{"formula": "La3Pt2NiIn3", "sg": "P31m", "case": "V_In[0] center, relative to the pure elements, supercell of 27 atoms", "xc": "SevenNet-l3i5 (machine-learned potential)", "ΔE_f [eV]": 1.36}
{"formula": "K2LiAs", "sg": "Cmcm", "case": "V_K[0] center, relative to the pure elements, supercell of 32 atoms", "xc": "r2SCAN", "ΔE_f [eV]": 1.62}
{"formula": "Au3Sb2", "sg": "P21/c", "case": "V_Sb[0] center, Sb-rich case, periodic cell with 30 atoms", "xc": "HSE06", "remark": "doubtful: it includes the strain energy of another functional's geometry", "ΔE_f [eV]": 1.04}
{"formula": "Cd3ZnSTe3", "sg": "Amm2", "case": "neutral Te vacancy (next to 3 Cd and 1 Zn), 32-atom cell, from the pure elements", "xc": "r2SCAN", "ΔE_f [eV]": 1.87}
{"formula": "ordered In0.375Ga0.5Al0.125Sb", "sg": "Cm", "case": "Al_Ga[0] center (site 3 of 4), relative to the pure elements, supercell of 48 atoms", "xc": "mBEEF", "remark": "doubtful: it includes the strain energy of another functional's geometry", "ΔE_f [eV]": -0.20}
{"formula": "K2TaNbO6", "sg": "Cm", "case": "neutral O vacancy (site 2 of 4), 30-atom cell, from the pure elements", "xc": "SevenNet-l3i5 (machine-learned potential)", "ΔE_f [eV]": 5.36}
{"formula": "Ba2AgGa4Ge3", "sg": "P-4m2", "case": "Ga_i[0] center, relative to the pure elements, supercell of 30 atoms", "xc": "r2SCAN", "ΔE_f [eV]": 1.41}
{"formula": "YMn4Si2", "sg": "Cmmm", "case": "Si_Mn[0] center (6-fold site), relative to the pure elements, supercell of 28 atoms", "xc": "PET-OMat-S (machine-learned potential)", "ΔE_f [eV]": 0.41}